First-principles data

formula & functional & remark & thermodynamic threshold (T = 0 K) [eV] \\
\hline
RuO$_{2}$⁻ + F dissociation channel of electron attachment to an isolated RuO$_{2}$F molecule & ωB97M-V//ωB97X-D3(BJ) & not checked against measurements & 1.60 \\